formula	system	functional	remark	¹⁷O C_Q [MHz]	EFG asymmetry parameter η
a-InGaZnO4	O atom (bonded to 2 In and 1 Ga; 3.48 Å from the defect) at an O vacancy holding one H (charge -1; as H on metal; the missing O was bonded to 2 Ga and 1 Zn; nearest metals In at 2.0 Å, In at 2.1 Å, In at 2.4 Å, Ga at 2.8 Å and Ga at 3.5 Å)	r2SCAN	such values missed their lab check; a learned potential made the glass; it may ionize in a larger cell; metals trap two of the electrons, and in HSE06 such forms are almost never as stable as charge +1	4.98	0.10